Simulation summary

cubic Ag3FO4Te (space group P-43m) was studied in HSE, where its energy of formation equals -0.62 eV/atom.

rhombohedral Br6CdSi (space group R-3) was studied in HSE, where its energy of formation equals -0.72 eV/atom.